{"formula": "orthorhombic CdCu2SiTe4", "sg": "#42", "xc": "HSE06 hybrid DFT", "remark": "doubtful", "m_e* [m_e]": 0.12}
{"formula": "monoclinic Cu9Ag2Ca", "sg": "#12", "case": "neutral Ag-on-Cu antisite defect (Ag_Cu) (site 1 of 3), 36-atom cell", "xc": "r2SCAN meta-GGA", "density of electronic states g(E) within roughly 0.4 eV on either side of the Fermi level [states/eV per atom]": 0.312}
{"formula": "rhombohedral IrFe3", "sg": "#166", "case": "Pt-for-Ir substitution (Pt_Ir), 1 in 8", "xc": "DFT (PBEsol)", "density of electronic states g(E) within roughly 0.4 eV on either side of the Fermi level [states/eV per atom]": 0.864, "spin polarization P close to the Fermi level [%]": -6.54, "total magnetic moment per cell [Bohr magnetons]": 68.17, "maximum atom-resolved spin moment [Bohr magnetons]": 2.692}
{"formula": "LiMgH3", "sg": "R-3", "case": "Co substituting for Li, 1 in 8", "xc": "HSE06 hybrid DFT", "calculated maximum gap around the Fermi energy [eV]": 3.243, "calculated HOMO-LUMO gap [eV]": 3.243, "total magnetic moment per cell [Bohr magnetons]": 2, "maximum atom-resolved spin moment [Bohr magnetons]": 1.797}
{"formula": "Ca2IrO4", "sg": "Cmmm", "case": "neutral Ca vacancy, 28-atom cell", "xc": "r2SCAN meta-GGA", "density of electronic states g(E) within roughly 0.4 eV on either side of the Fermi level [states/eV per atom]": 0.493}
{"formula": "rhombohedral ZnCd3S3Te", "sg": "#160", "xc": "DFT (PBEsol)", "min. optical phonon freq. at Γ (imag. as negative) [cm⁻¹]": 43.63}
{"formula": "orthorhombic Zn6AgPt5", "sg": "#65", "case": "neutral Pt monovacancy (V_Pt) (site 3 of 3), 36-atom cell, from the pure elements", "xc": "HSE06 hybrid DFT", "remark": "doubtful: it includes the strain energy of another functional's geometry", "formation energy [eV]": 1.58}
{"formula": "cubic Zn2TiMg (110)", "sg": "#225", "case": "11.1 Å film", "xc": "r2SCAN meta-GGA", "workfunction [eV]": 4.39}
{"formula": "MgAl2O4 spinel", "sg": "Fd-3m", "case": "Ni substituting for Mg, 1 in 8", "xc": "r2SCAN meta-GGA", "lattice parameter a [Å]": 8.083, "⟨d_NN⟩ (dopant site, 4-fold coordination) [Å]": 1.944, "volume change per atom [%]": -0.038}
{"formula": "tetragonal NiMg7O8", "sg": "#123", "case": "In-for-Mg substitution (In_Mg) (site 3 of 4), 1 in 28", "xc": "PBEsol+DMFT", "largest paramagnetic-state d-shell local moment at long times [Bohr magnetons]": 1.899, "maximum short-time (τ = 0) d-shell moment [Bohr magnetons]": 1.927}
{"formula": "trigonal Mo3TaS3Se5", "sg": "#156", "case": "neutral Se-on-Mo antisite defect (Se_Mo) (site 2 of 3), 36-atom cell", "xc": "rMS-RPBEl", "density of electronic states g(E) within roughly 0.4 eV on either side of the Fermi level [states/eV per atom]": 0.304}
{"formula": "cubic Ba3AsO", "sg": "#221", "xc": "r2SCAN meta-GGA", "density of electronic states g(E) within roughly 0.4 eV on either side of the Fermi level [states/eV per atom]": 0.489}
{"formula": "hexagonal SrHOBr", "sg": "#186", "xc": "WC", "m_e* [m_e]": 0.35}
{"formula": "rhombohedral Bi2Te3", "sg": "R-3m", "case": "Ta substituting for Bi, 1 in 14", "xc": "DFT (PBEsol)", "remark": "doubtful: it includes the strain energy of another functional's geometry", "energy of substitution [eV]": 0.86}
{"formula": "Cs2Ti2TeSe3", "sg": "P1", "xc": "DFT (PBEsol)", "cell volume per atom [Å3/atom]": 35.6}
{"formula": "Ti6CuGa2", "sg": "P-62m", "xc": "HSE12s", "density of electronic states g(E) within roughly 0.4 eV on either side of the Fermi level [states/eV per atom]": 0.775}